DFT results

When As_S in Ga2SeS [P6_3mc] (doped at 1 in 8, biaxially strained by -1.5% in the (0001) plane) is calculated with PW91 (remark: doubtful: it includes the strain energy of another functional's geometry), the substitution energy is 2.01 eV.
When Tl_Sn (site 1 of 3) in Sn3Ge5 [P3m1] (1 of 12 replaced) is calculated with r²SCAN (remark: doubtful: it includes the strain energy of another functional's geometry), the substitution energy is 0.89 eV.
We ran LDA on Ge substituting for Al (site 2 of 4) in GaAl2N3 [Cm] (1 in 8) (remark: doubtful: it includes the strain energy of another functional's geometry) and found that its substitution energy is 4.61 eV.
We ran PET-OMAD-S (machine-learned potential) on N_C in Si5C [P3m1] (1 of 4 replaced) and found that its substitution energy is -0.90 eV.
We ran PBEsol on In substituting for Al (next to 8 Al and 4 Cu) in Al2Cu [P2/m] (1 in 24) and found that its substitution energy is 0.94 eV.
When As substituting for S (site 2 of 3) in Pt2S3Te [P3m1] (1 in 12) is calculated with PET-OMat-S (machine-learned potential) (remark: doubtful: it includes the strain energy of another functional's geometry), the substitution energy is 0.09 eV.
When Sn substituting for Ge in Pt3GeSi [Cmcm] (1 in 6) is calculated with PBE, the substitution energy is 0.18 eV.
When C_N (site 2 of 8) in TiGe3Si2N8 [Pm] (1 of 24 replaced) is calculated with PBE (remark: doubtful: it includes the strain energy of another functional's geometry), the substitution energy is 3.42 eV.
We ran PBEsol on Br_S (3-fold site) in a sheet of Bi2S3 (1 of 18 replaced) (remark: doubtful) and found that its substitution energy is -0.14 eV.
When S substituting for As in AgPAsI [Pmm2] (1 in 8) is calculated with r2SCAN+rVV10 (remark: doubtful: it includes the strain energy of another functional's geometry), the substitution energy is -1.23 eV.
When Ga substituting for Si (5-fold site) in LaPt2Si2 [Cmme] (1 in 12) is calculated with PBEsol, the substitution energy is 0.43 eV.
When Se_P (4-fold site) in InBP2 [R3m] (1 of 14 replaced) is calculated with vdW-DF (remark: doubtful: it includes the strain energy of another functional's geometry), the substitution energy is 0.59 eV.
We ran LDA on Re_W (site 1 of 2) in MoW3S8 [Imm2] (1 of 6 replaced) (remark: doubtful: it includes the strain energy of another functional's geometry) and found that its substitution energy is 1.71 eV.
When Au_Pb (site 2 of 2) in Pb3SnTe4 [P4/mmm] (1 of 12 replaced) is calculated with RPBE (remark: doubtful: it includes the strain energy of another functional's geometry), the substitution energy is 1.95 eV.
When La_Hf in HfO2 [P4_2/nmc] (doped at 1 in 8, biaxially strained by +0.75% in the (001) plane) is calculated with PBE, the substitution energy is 2.70 eV.
When As_Sn in Ag6InSn [P4/mmm] (1 of 4 replaced) is calculated with PET-MAD-S 1.6 (machine-learned potential), the substitution energy is 0.24 eV.
When N_S in PtSnS [P2_13] (1 of 8 replaced) is calculated with PET-OMat-S (machine-learned potential), the substitution energy is 3.12 eV.
We ran SevenNet-l3i5 (machine-learned potential) on Li_Cd in pyrochlore Cd2Ta2O7 (1 of 8 replaced) and found that its substitution energy is -0.08 eV.
When Cd_Ga in luzonite-type AlGa3As4 (1 of 12 replaced) is calculated with PET-OMAD-S (machine-learned potential), the substitution energy is 0.90 eV.
We ran rev-vdW-DF2 on Hf_Y in rock-salt YN (1 of 16 replaced) (remark: doubtful: it includes the strain energy of another functional's geometry) and found that its substitution energy is -0.54 eV.
We ran LDA on Sn_In (next to 3 As and 1 P) in In2PAs [P3m1] (1 of 18 replaced) (remark: doubtful: it includes the strain energy of another functional's geometry) and found that its substitution energy is 0.64 eV.
We ran PET-OMat-S (machine-learned potential) on Al_In in InScZnO4 [R3m] (1 of 4 replaced) and found that its substitution energy is -2.32 eV.
We ran PET-MAD-S 1.6 (machine-learned potential) on Hf_Zr in ZrTiN2 [P3m1] (1 of 9 replaced) and found that its substitution energy is -0.07 eV.
We ran PET-OMat-S (machine-learned potential) on Ga_Sn in Cu2ZnSnSe4 [I-42m] (1 of 4 replaced) and found that its substitution energy is -0.56 eV.